Within r²SCAN, the point defect Mo_i in hexagonal La2O3 [P-3m1] is found to have a Bader charge of the Mo atom (defect charge +6) of 2.85 e, a Bader charge of the Mo atom (defect charge +4) of 2.17 e, a Bader charge of the Mo atom (defect charge +3) of 1.83 e, a Bader charge of the Mo atom (defect charge +2) of 1.47 e, a Bader charge of the Mo atom (defect charge +1) of 1.10 e and a Bader charge of the Mo atom (defect charge 0) of 0.80 e.